Computed values

r2SCAN+U gives the nickel palladium oxide Ni6PdO8 in #225 a total magnetic moment per atom of 0.0 Bohr magnetons per atom.
r2SCAN+U gives the sodium thallium uranium iodide NaTl2UI8 in #10 an E_form of -0.9 eV atom⁻¹.
r2SCAN gives intermetallic Sr2Au3Sn4Bi in #115 an ε2^inter(3 eV) of 14 and an ε2^inter(5 eV) of 5.3.
r2SCAN+rVV10 gives the cesium silver protactinium telluride CsAgPaTe3 in #11 an E_form of -1.0 eV atom⁻¹.
r2SCAN predicts that Cs1 F2 O2 P1 in #62 has a bulk-to-shear modulus ratio of 2.38, a longitudinal sound velocity vL of 2.72 km/s, a transverse elastic wave velocity vt of 1.41 km/s, an average sound velocity of 1.58 km/s, a Debye characteristic temperature of 176 K and a theoretical minimum κL of 0.43 W/m·K.
r2SCAN predicts that ScZrGe2 in Amm2 has a ρ × λ (worst axis) of 46.5 ×10⁻¹⁶ Ω m².
r2SCAN predicts that the lithium lead gold sulfide LiPbAuS2 in #13 has a me* of 0.33 m0.
r2SCAN gives Ba5 Br2 O9 Ru2 in #194 a total magnetic moment per atom of 0.0 Bohr magnetons per atom.
r2SCAN+rVV10 predicts that C14H42CdN4O16 in C2 has a ∂Eg/∂p of 71.4 meV/GPa, a calculated band gap volume deformation potential of -1.31 eV, a calculated slope of the minimum direct gap vs. ln(V/V0) of -1.15 eV and a bulk modulus (K) of 18.3 GPa.
r2SCAN shifted to the HSE06 gap predicts that HfZr2Ni4Bi2Sb2 in I-42m has a calculated onset energy in excess of the band gap Eg of 0.86 eV, an optical absorption edge at 10 μm⁻¹ (direct transitions only) of 1.69 eV, a linear absorption coefficient (direct transitions, 589 nm) of 50 per μm and an ideal PCE at 0.5 μm absorber thickness (direct transitions only) of 7.5 %.
r2SCAN+U gives the bismuth cadmium iron oxide BiCd2FeO6 in #14 a total magnetic moment per atom of 0.0 Bohr magnetons per atom.
r2SCAN+rVV10 gives KSrLaBr6 in P-31c a shortest La–Br distance of 2.94 angstrom, a shortest Sr–Br distance of 3.04 angstrom and a shortest K–Br distance of 3.26 angstrom.